Simulation summary

| Compound | Symmetry | System | Method | Remark | Result |
|---|---|---|---|---|---|
| substitutional Cu at a site 0.7 Å below the Mo(111) surface | - | - | r2SCAN+rVV10 on rescaled rev-vdW-DF2 geometries | the same calculation in rev-vdW-DF2 missed its lab check on pure metals | substitution energy (Cu taken from solid Cu, Mo returned to solid Mo) 0.35 eV |
| ordered InAs0.25P0.75 | P-43m, No. 215 | Cr in an interstitial position (Cr(i)), atomically ordered alloy | DD-RSH-CAM | a lower state may be missing; a charge may not be stable; this method missed its lab check on levels | zero phonon line (electron capture at charge +2) 0.89 eV |